Simulation summary

compound; symmetry; system; method; share of κ_lat due to interband phonon tunnelling at 300 K (r2SCAN, Boltzmann equation, mass substitution on one element) [%]; Γ_4ph/Γ_total of heat-carrying phonons at 300 K (r2SCAN, BTE, mass of one element changed) [%]; κ-weighted median phonon MFP at 300 K with mass substitution on one element (Boltzmann transport, r2SCAN meta-GGA) [nm]; a-axis lattice thermal conductivity κ_lat at 300 K with mass substitution on one element (r2SCAN, phonon BTE) [W/m·K]; r2SCAN lattice thermal conductivity κ_lat in the b direction at 300 K from the Boltzmann transport equation with one element's mass altered [W/m·K]; κL along c at 300 K (r2SCAN BTE, mass of one atomic species changed) [W/m·K]
HgZn₂Te₃; No. 44; temperature: 300, mass of: Hg, mass: 65.4; Boltzmann equation in r2SCAN, with Hg's mass set to 65.4; 2.39; 29.9; 96.8; 3.95; 4.71; 4.07
CaAl2O4; P21/m; temperature: 300, mass of: Ca, mass: 10.0; Boltzmann equation in r2SCAN, with Ca's mass set to 10; 2.16; 3.1; 51.0; 38.73; 22.97; 16.17
AgGa₃As₂Se₂; No. 5; temperature: 300, mass of: Ag, mass: 300.0; Boltzmann equation in r2SCAN, with Ag's mass set to 300; 3.00; 15.0; 94.9; 2.95; 3.25; 3.55
ordered MgTe₀.₇₅S₀.₂₅; No. 25; temperature: 300, mass of: S, mass: 127.6; Boltzmann equation in r2SCAN, with S's mass set to 127.6; 0.64; 14.4; 89.7; 12.96; 11.66; 11.10
chalcopyrite zinc tin diphosphide; -; temperature: 300, mass of: Zn, mass: 112.4; Boltzmann equation in r2SCAN+rVV10, with Zn's mass set to 112.4; 0.72; 12.9; 327.6; 30.83; 30.83; 32.35
Hg₂SiSe₄; No. 121; temperature: 300, mass of: Hg, mass: 65.4; Boltzmann equation in r2SCAN, with Hg's mass set to 65.4; 12.54; 24.5; 42.0; 0.97; 0.97; 1.24
Cu2HgGeSeS3; Cm; temperature: 300, mass of: Hg, mass: 112.4; Boltzmann equation in r2SCAN, with Hg's mass set to 112.4; 5.53; 24.1; 71.5; 2.46; 2.28; 1.76
LiMgAlH₆; No. 150; temperature: 300, mass of: H, mass: 8.0; Boltzmann equation in r2SCAN+rVV10, with H's mass set to 8; 11.61; 5.0; 28.3; 5.42; 5.42; 5.60
Rb2SnAs2; Ibam; temperature: 300, mass of: Rb, mass: 132.9; Boltzmann equation in r2SCAN+rVV10, with Rb's mass set to 132.9; 11.13; 15.0; 6.4; 0.58; 0.46; 1.34
PtSiSb; No. 61; temperature: 300, mass of: Si, mass: 121.8; Boltzmann equation in r2SCAN+rVV10, with Si's mass set to 121.8; 0.98; 2.9; 107.9; 13.66; 11.11; 9.22
AgAlSnSe₄; No. 82; temperature: 300, mass of: Ag, mass: 10.0; Boltzmann equation in r2SCAN+rVV10, with Ag's mass set to 10; 1.95; 14.9; 64.8; 3.12; 3.12; 4.14
DyScS₃; No. 62; temperature: 300, mass of: Dy, mass: 45.0; Boltzmann equation in r2SCAN, with Dy's mass set to 45; 15.59; 14.0; 9.7; 3.32; 2.68; 2.60